r²SCAN+rVV10 run on Co3Ni [Pm-3m] finished: heat of formation = -0.01 eV per atom
r2SCAN run on Mn2Pt5Ga [Pbam] finished: heat of formation = -0.66 eV per atom
r2SCAN run on AgInSiS4 [I-4, #82] finished: heat of formation = -0.66 eV per atom
HSE06 run on Li3LaAs2 [P-3m1] finished: heat of formation = -1.16 eV per atom
r²SCAN+rVV10 run on BaPbMnS4 [Fdd2, #43] finished: heat of formation = -1.11 eV per atom
r²SCANh run on TiV2O7 [Pa-3, #205] finished: heat of formation = -2.77 eV per atom
r2SCAN run on CuMg2InSe4 [I-42m] finished: heat of formation = -1.00 eV per atom
optB86b-vdW run on GaSI [Pca21, #29] finished: heat of formation = -0.60 eV per atom
r²SCAN0 run on RbBaP3O9·3H2O [P-1, #2] finished: heat of formation = -2.05 eV per atom
r2SCAN run on PmCu [Cmcm, #63] finished: heat of formation = -0.19 eV per atom
r2SCAN run on Ti4O3N [Pm-3m, #221] finished: heat of formation = -2.40 eV per atom
r2SCAN run on LaCo3GeC [P6/mmm, #191], NSP calculation finished: heat of formation = -0.18 eV per atom
r2SCAN run on Zr3P [Cmcm, #63] finished: heat of formation = -0.92 eV per atom
r²SCAN+U run on Li5NiO4 [Aea2] finished: heat of formation = -1.77 eV per atom
r2SCAN run on LuMg2Cr3S8 [R-3m] finished: heat of formation = -1.44 eV per atom
r2SCAN run on Ti6MoCo5 [P4/mmm, #123] finished: heat of formation = -0.34 eV per atom
r²SCAN+rVV10 run on NaSbI4 [C2/m, #12] finished: heat of formation = -0.71 eV per atom
r2SCAN run on Sr3RuO6 [P21/c] finished: heat of formation = -2.34 eV per atom
r2SCAN run on Nb6Sn5 [Immm, #71] finished: heat of formation = -0.18 eV per atom
r2SCAN run on Pr3Rh2Ge3 [Cmcm], no spin finished: heat of formation = -0.93 eV per atom
r2SCAN run on antiperovskite Ni3CdN finished: heat of formation = -0.10 eV per atom
r²SCAN+rVV10 run on Hf2Fe3Si [P63/mmc, #194] finished: heat of formation = -0.50 eV per atom
r2SCAN run on Ca2Au3Ga6 [P-62m, #189] finished: heat of formation = -0.53 eV per atom
r2SCAN run on BaNiH3 [P63/mmc, #194] finished: heat of formation = -0.42 eV per atom
r²SCAN+rVV10 run on LiAuSe2 [C2/m, #12] finished: heat of formation = -0.55 eV per atom
r²SCAN+rVV10 run on LaBi3S6 [P21/m, #11] finished: heat of formation = -0.96 eV per atom
r2SCAN run on cryolite-type Na3InF6 finished: heat of formation = -2.95 eV per atom
r2SCAN run on YScSi2O7 [P2/c, #13] finished: heat of formation = -3.47 eV per atom
r²SCAN+U+rVV10 run on Sr8Y4CuW3O24 [P-1, #2] finished: heat of formation = -3.09 eV per atom
r²SCAN+rVV10 run on AgCrSe2 [R3m, #160] finished: heat of formation = -0.57 eV per atom
r²SCAN+U run on Sr4NiTaO8 [Cmmm, #65] finished: heat of formation = -2.90 eV per atom
r2SCAN run on HfMoAl [Amm2, #38] finished: heat of formation = -0.36 eV per atom